First-principles data

compound	symmetry	system	functional	remark	result
AlYO3	R-3	-	GGA-PBEsol	-	elastic Debye temperature θ_D 567.1 K
CaMo2O4	I41/amd	under uniaxial strain of +3.6% in the [100] direction, other dimensions fixed	GGA-PBEsol	-	largest atomic spin magnetic moment 1.182 μB; E(ε) − E(0) 16.10 meV per atom; σ (uniaxial, tension positive) 12.10 GPa
ScAlN2	P4/mmm	biaxial ε_∥ = +1.2%, (001) plane	WC	-	E(ε) − E(0) 3.746 meV per atom; mean biaxial stress (tension positive) 5.076 GPa
Cs3RbPd2Te3Se	P1	-	GGA-PBEsol	-	E_form -0.83 eV/atom
La3YNi4	Cm	-	HSEsol	-	calculated electronic band gap 0.00 eV
InGaS2Se	Cm	biaxial ε_∥ = +2.25%, (001) plane	r²SCAN	-	E(ε) − E(0) 4.900 meV per atom; mean biaxial stress (tension positive) 1.345 GPa
Ti3Nb2Pd	P4/mmm	-	r²SCAN	-	density of states N(E) averaged over approximately E_F ± 0.4 eV 1.239 states/eV per atom
TiFeCoSi	F-43m	-	r²SCAN	-	E_form -0.56 eV/atom
LiNaMoSe4	I-4	-	r²SCAN	-	average volume per atom 32.2 Å3/atom
Nb2Fe	P-3m1	lattice fixed to that of Nb2Ru	MACE-MPA-0 (machine-learned potential)	without LO-TO splitting	highest Γ-point phonon frequency 222 cm^-1
Cd3ZnTe3S	Pmm2	-1% uniaxial strain along [001]	r²SCAN	without LO-TO splitting	highest Γ-point phonon frequency 258 cm^-1
Ge3Si2	R-3m	-	PET-OMAD-S (machine-learned potential)	-	lowest optical phonon frequency at Γ (imaginary shown as negative) 47.73 cm^-1